First-principles data

When TaVCr2W2Mo2 (P-4m2) is calculated with DFT-r2SCAN, the theoretical energy gap is 0.0 eV.